Simulation summary

Sr3Ir2Sn2 in Pbcm was studied in DFT-r2SCAN, where its resistivity times mean free path along worst axis equals 108 ×10⁻¹⁶ Ω m².
Within DFT-r2SCAN, La2AgAl3 in Fmmm is found to have a unscreened plasma energy of free electrons of 2.75 eV, a least unscreened plasma energy over polarisations of 2.54 eV, a lowest plasmon of 12.41 eV, a plasmonic quality −ε1/ε2 at 633 nm of 0.01, a sunlight absorbed by an opaque piece of 46 % and a daylight through a 10 nm film of 29 %.